DFT results

According to DD-RSH-CAM, α-B2O3 (space group No. 152) has a theoretical lowest direct band-to-band transition energy minus band gap in DD-RSH-CAM of 0.27 eV.